crystal	space group	case	method	remark	result
α-Ta	-	gold–vacancy pair, in the lowest-lying minimum on its diffusion path	PBEsol	this method missed its lab check	lowest principal value of the force dipole tensor (positive when it dilates the crystal) -12.6 eV; P_2, elastic dipole tensor eigenvalue with P_1 ≤ P_2 ≤ P_3 (positive for expansion) -12.6 eV; largest principal value of the elastic dipole tensor (positive for lattice expansion) -11.4 eV
single Rh adatom on the fcc Rh (311) surface	-	in a larger supercell of 165 lattice sites, no surface reconstruction	PBEsol	the same calculation in r2SCAN missed its lab check	E_m (∥ [0-11]) 0.73 eV; diffusion barrier E_m perpendicular to [0-11] 1.58 eV
the reaction W(CH2)* → W* + CH2* on W(110)	-	-	optB88-vdW//rev-vdW-DF2	this method puts whole depositions too far uphill	reaction energy with each species adsorbed separately -0.41 eV
cleavage of the MoOF2–O bond in gas-phase MoO2F2	-	-	ωB97M-V//ωB97X-D3(BJ)	not checked against measurements; unsure, as CCSD(T) disagrees	ΔE_diss(0 K) 6.07 eV
amorphous SiO2 with 4.1 OH per nm²	-	bis(ethylcyclopentadienyl)ruthenium adsorbed on a full inhibitor layer of methanesulfonic acid (bound by MeSO3H + OH* → CH3SO3* + H2O; 3.4 per nm²), less one molecule per cell,, 1.45 nm² cell	r2SCAN+rVV10	not checked against measurements; one patch of a glass that a learned potential made; the slab has a lower form	molecular adsorption energy (negative if bound) -0.87 eV
hexagonal TiB2 (titanium boride)	P6/mmm	ruthenium impurity atoms dissolved, chemical potentials bounded by the elemental phases or spontaneous vacancy formation, competing compounds not considered	optB86b-vdW on r2SCAN geometries	the same calculation in r2SCAN missed its lab check; may not be converged with the cell's size; this route is in doubt	activation energy for Ti-vacancy-mediated diffusion at equilibrium under Ti-rich conditions, referenced to the most stable site 10.20 eV; B-rich equilibrium activation enthalpy of diffusion via V_Ti, with its most stable site as the zero of energy 6.91 eV
O loss from NbOF3⁺ to give NbF3⁺ in the gas phase	-	-	ωB97M-V//ωB97X-D3(BJ)	not checked against measurements	E_diss at 0 K 3.79 eV
gas-phase reaction SbCl3(CO) → SbCl3 + CO	-	-	CCSD(T)//PBE0-D3(BJ)	not checked against measurements; a ligand is only loosely held	ΔH_diss(298 K) of the bond 6.7 kJ/mol
the gas-phase dissociative electron attachment e⁻ + SbH2Ph → SbHPh + H⁻	-	-	ωB97M-V//ωB97X-D3(BJ)	not checked against measurements	0 K thermochemical threshold energy 1.94 eV
GaN with 12.5% cation-site Hf doping compensated by 4.17% cation-site vacancies in the layered-hexagonal (h-BN-type) phase, layers held planar	-	unstressed, disorder represented by a single Ga40Hf6N48 quasirandom cell	LDA	the same calculation in HSE06 missed its lab check	calculated energy band gap (counting any defect levels) 1.69 eV
Ru (0001), bare	-	bis(ethylcyclopentadienyl)ruthenium adsorbed on a full inhibitor layer of (dimethylamino)trimethylsilane (bound by SiMe3(NMe2) → SiC5H14N* + ½ H2; 1.9 per nm²), A = 1.57 nm², P = 10 Pa	transition-state theory on rev-vdW-DF2//r2SCAN+rVV10	not checked against measurements; with estimated vibrations	common logarithm of the fraction of sites occupied by the intact molecule at equilibrium at 250 °C, disregarding reactions -9.8
interstitial O in amorphous In-Ga oxide (In:Ga = 1:5)	-	at a site where it rests at charge 0 as a peroxide ion, with O bonded to Ga at 1.88 Å, In at 2.13 Å, and O bonded to Ga at 1.96 Å, Ga at 1.98 Å, Fermi level at the conduction band minimum, against ½O2	HSE06	a learned potential made the glass; not checked against measurements, and a related check on crystals missed; one site in one model	formation energy in charge state 0 0.97 eV; formation energy in charge state -2 -1.61 eV